DFT results

r²SCAN+rVV10 run on ZrTe(112̄0) (P6̄m2)/BaF₂(111) (Fm3̄m) junction finished: d_min (film–substrate) = 2.08 angstrom, interface dipole barrier = 1.62 eV
r²SCAN+rVV10 with HSE06 band edges run on TiO₂(110) (P4₂/mnm) on MgF₂(110) (P4₂/mnm) finished: valence band lineup (TiO₂ measured from MgF₂) = 2.92 eV, conduction band lineup (TiO₂ measured from MgF₂) = -3.33 eV